With r²SCAN, we obtain for cubic ZrIrBi in F$\bar{4}$3m a ⟨ħω_LO⟩ of 24 meV.